Simulation summary

Crystal & Symmetry & Functional & Eg^dir − Eg (DD-r2SCANH) [eV] \\
\hline
ZnPtTeO6 & P312, #149 & DD-r²SCANH with spin-orbit coupling & 0.47 \\